Q: What does DFT (PBEsol) give for MoNa2Cl5F (space group Cm, no. 8)?
A: The mean atomic volume is 22.5 Å³ per atom.

Task: estimate the SevenNet-0 (machine-learned potential) result for Y substituting for Pt in Ti3Pt (space group Pm-3n) (1 in 8).
Answer: substitution energy E_sub 4.53 eV

Q: What does DFT (PBEsol) give for the Cr2Y2C3(010) surface (space group C2/m, no. 12) (t_film = 6.7 Å)?
A: The workfunction is 3.63 eV.

Q: What does DFT (PBEsol) give for the NiCo3SiGe(100) surface (space group Pmn21, no. 31) (t_film = 7.4 Å)?
A: The workfunction is 4.95 eV.

Task: estimate the HSE06 hybrid DFT result for the Cu3Au2Pt2(001) surface (space group P-1, no. 2) (t_film = 12.3 Å).
Answer: workfunction 5.12 eV

Q: What does SevenNet-0 (machine-learned potential) give for Ga6NiLa2 (space group Fm-3m, no. 225)?
A: The mean atomic volume is 19.9 Å³ per atom.

Q: What does HSEsol give for Al_Mg in In2Zr9Mg (space group P4/mmm, no. 123) (1 out of 4)?
A: The density of states within about 0.4 eV of the Fermi energy is 0.723 states/eV per atom.

Task: estimate the r2SCAN meta-GGA result for In_Si (site 2 of 3) in Sn3Si5Ge8 (space group I-4, no. 82) (1 out of 10).
Answer: lattice constant a 5.766 Å, c-axis length 23.32 Å, mean distance between the dopant and its 4 nearest neighbours 2.605 Å and change in cell volume per atom 1.942 %

Task: estimate the HISS result for the (110) surface of Pt3Si (space group C2/m) (9.1 Å film) (remark: doubtful: it includes the strain energy of another functional's geometry).
Answer: surface formation energy 1.69 J/m²

Q: What does r2SCAN meta-GGA give for Ag_Au in AuBe12 (space group I4/mmm, no. 139) (1 out of 4)?
A: The substitution energy E_sub is 0.47 eV.

Q: What does vdW-DF-C09 give for the InNi4Sb(110) surface (space group Cmcm, no. 63) (t_film = 10.9 Å) (remark: doubtful: it includes the strain energy of another functional's geometry)?
A: The surface formation energy is 1.95 J/m².

Q: What does r2SCAN meta-GGA give for the (010) surface of CoPdNi3 (space group Cm) (7.6 Å film)?
A: The density of states within about 0.2 eV of the Fermi energy is 0.857 states/eV per atom, the near-EF spin polarization is -67.96 % and the highest spin moment of any atom is 2.194 μB.